First-principles data

| formula | symmetry | system | method | work function [eV] |
|---|---|---|---|---|
| La₂InGe₂ | No. 127 | (310) face | r²SCAN | 3.3 |